DFT results

Crystal  Space group  System  Functional  Remark  Calculated energy band gap [eV]
Y2MnFeO6  P-6m2  at 4 GPa  DFT (r2SCAN)  not the ground state  0.00